First-principles data

Nb2VB3 (I4/mmm, tetragonal) by GGA-PBEsol (remark: doubtful: it includes the strain energy of another functional's geometry) => formation energy referenced to the Fm-3m phases of VB and NbB 63.28 meV atom⁻¹
NbV2B3 (I4/mmm, tetragonal) by PET-OMat-S (machine-learned potential) (remark: doubtful: the cell and its end members may not have kept one structure) => formation energy referenced to the Fm-3m phases of VB and NbB 65.06 meV atom⁻¹